Computed values

ordered Si$_{0.375}$Ge$_{0.625}$ (P3m1, No. 156), P-on-Ge substitution (site 3 of 5), 20% P substitution
functional: PBE
remark: doubtful
total magnetic moment per cell: 0.200 μB
highest spin magnetic moment among all atomic sites: 0.041 μB

alpha-Si3N4 (P31c), Bi substituting for Si (site 2 of 2), 1 in 12
functional: SCAN
remark: doubtful
total magnetic moment per cell: 0.996 μB

B1 aluminium nitride, C-on-N substitution, 6.25% C substitution
functional: WC
remark: doubtful
total magnetic moment per cell: 0.342 μB
highest spin magnetic moment among all atomic sites: 0.110 μB

ordered Mg$_{0.5}$Zn$_{0.5}$O (P4/mmm, No. 123), neutral vacancy on the Zn sublattice, 32-atom simulation cell, +3% equibiaxial strain parallel to (001)
functional: PBEsol+D3
remark: doubtful
total magnetic moment per cell: 0.424 μB
highest spin magnetic moment among all atomic sites: 0.053 μB

Li$_{2}$MnF$_{6}$ (lithium hexafluoromanganate(IV)) (P4$_{2}$/mnm, No. 136), neutral vacancy on the F sublattice (site 1 of 2), supercell of 36 atoms
functional: TPSS
total magnetic moment per cell: 13 μB
highest spin magnetic moment among all atomic sites: 3.543 μB

ordered Cd$_{0.5}$Zn$_{0.5}$O (P3m1, No. 156), neutral vacancy on the Cd sublattice (site 1 of 3), supercell of 36 atoms
functional: PBEsol
remark: doubtful: the moment doesn't fit the electron count, so bands are partly filled on this k-mesh
total magnetic moment per cell: 0.970 μB
highest spin magnetic moment among all atomic sites: 0.325 μB

spinel zinc gallium oxide, N-on-O substitution, 6.25% N substitution
functional: PBE
total magnetic moment per cell: 0.999 μB
highest spin magnetic moment among all atomic sites: 0.394 μB

GeN$_{4}$SiSn (Pm, No. 6), Ga-on-Sn substitution (site 1 of 2), 1 out of 4
functional: LDA
remark: doubtful: the cell isn't fully relaxed
total magnetic moment per cell: 0.000 μB
highest spin magnetic moment among all atomic sites: 0.000 μB

Cs$_{2}$TeCl$_{6}$ (cesium hexachlorotellurate(IV)) (Fm$\bar{3}$m, No. 225), Mo-on-Te substitution, 1 out of 4
functional: PBE
total magnetic moment per cell: 2 μB
highest spin magnetic moment among all atomic sites: 1.565 μB

Cs2LiInCl6 (Fm-3m), neutral Cs vacancy, 30-atom cell
functional: PBE+D3(BJ)
remark: doubtful
total magnetic moment per cell: 0.000 μB
highest spin magnetic moment among all atomic sites: 0.000 μB

Li$_{2}$NbO$_{6}$Ta (R3, No. 146), Zr-on-Nb substitution, 1 out of 4
functional: PBE
total magnetic moment per cell: 0.980 μB
highest spin magnetic moment among all atomic sites: 0.086 μB

defect chalcopyrite Al$_{2}$CdTe$_{4}$, Pb-on-Al substitution (site 2 of 2), 1 out of 10
functional: PBE
remark: doubtful
total magnetic moment per cell: 0.497 μB
highest spin magnetic moment among all atomic sites: 0.049 μB

ordered Sn$_{0.5}$Si$_{0.5}$O$_{2}$ (Cmmm, No. 65), N-on-O substitution (3-fold site), 1 out of 16
functional: r2SCAN
total magnetic moment per cell: 1 μB
highest spin magnetic moment among all atomic sites: 0.580 μB

InN$_{5}$Sc$_{3}$Y (Cm, No. 8), neutral vacancy on the Sc sublattice (site 2 of 3), supercell of 30 atoms
functional: PBEsol
remark: doubtful: the moment doesn't fit the electron count, so bands are partly filled on this k-mesh
total magnetic moment per cell: 0.676 μB
highest spin magnetic moment among all atomic sites: 0.083 μB

MoSe$_{2}$ (molybdenum(IV) selenide), P-on-Se substitution in a sheet, 12.5% P substitution
functional: PBE
remark: doubtful: the moment doesn't fit the electron count, so bands are partly filled on this k-mesh
total magnetic moment per cell: 0.875 μB
highest spin magnetic moment among all atomic sites: 0.151 μB

InGaSSe (P3m1), neutral In vacancy (next to 1 Ga and 3 S), 32-atom cell
functional: PBE0
remark: doubtful
total magnetic moment per cell: 0.500 μB
highest spin magnetic moment among all atomic sites: 0.124 μB